First-principles data

formula, system, functional, remark, initial-state chemical shift of the In 1s binding energy from its mean in the defect-free film [eV], "ΔEB(In 1s, initial state) with respect to the same site in the defect-free cell [eV]"
amorphous In2O3 (a-In2O3), "In atom (bonded to 5 O; 3.54 Å from the defect) at interstitial H (charge -1; as a hydroxyl; nearest metals In at 2.6 Å, In at 2.7 Å, In at 3.0 Å, In at 3.1 Å and In at 3.2 Å)", r2SCAN meta-GGA, "not checked against measurements; a learned potential made the glass; it may ionize in a larger cell; metals trap two of the electrons, and in HSE06 such forms are almost never as stable as charge +1; includes a lasting rearrangement of the glass; without the cell's charged background, about 0.2 eV higher per unit of positive charge; with the core hole its sign may differ", -0.14, -0.41
"In-Ga-Zn oxide (amorphous, 2:1:1 metal atomic ratio)", "In atom (bonded to 5 O; to 6 O without the defect; 2.43 Å from the defect) at an O vacancy (charge +2; the missing O was bonded to 2 In, 1 Ga and 1 Zn; nearest metals Zn at 2.2 Å, Ga at 2.4 Å, In at 2.4 Å, In at 2.6 Å and Zn at 3.5 Å)", r2SCAN meta-GGA, "not checked against measurements; a learned potential made the glass; without the cell's charged background, about 0.2 eV higher per unit of positive charge; with the core hole its sign may differ", 0.09, 0.37